LiAgS in F-43m, cubic / r2SCAN meta-GGA / reciprocal of the direction-averaged inverse hole effective mass: 0.393 m_e
zirconium germanate in Pmn2_1, orthorhombic / r2SCAN+D3(BJ) / reciprocal of the direction-averaged inverse hole effective mass: 1.815 m_e
Al2SnSi3O11 in P1 / HSE06+D3(BJ) / reciprocal of the direction-averaged inverse hole effective mass: 3.546 m_e / max. Γ phonon freq. (computed cell): 1134 cm⁻¹
BaAg2SiSeS3 in Cm, monoclinic / DFT (PBEsol) / reciprocal of the direction-averaged inverse hole effective mass: 0.455 m_e / max. Γ phonon freq. (computed cell): 507.7 cm⁻¹ / ΔH_mix relative to BaAg2SiSe4 (I-42m) and BaAg2SiS4 (I-42m): 4.042 meV per atom
SnZr2S2Se4 in C2, monoclinic / mTASK / reciprocal of the direction-averaged inverse hole effective mass: 0.757 m_e
Ca4Ta2O9 in P63/m / DFT (PBEsol) / reciprocal of the direction-averaged inverse hole effective mass: 2.860 m_e / isotropic shear modulus μ (Hill approximation): 50.56 GPa / E_VRH: 131.0 GPa / second-order elastic constant C11: 215.0 GPa / second-order elastic constant C12: 104.2 GPa
Ga2GeTe in I-42d, tetragonal / r2SCAN meta-GGA / reciprocal of the direction-averaged inverse hole effective mass: 0.099 m_e
SrTiP2O8 in P-3, trigonal / vdW-DF3-opt1 / reciprocal of the direction-averaged inverse hole effective mass: 1.880 m_e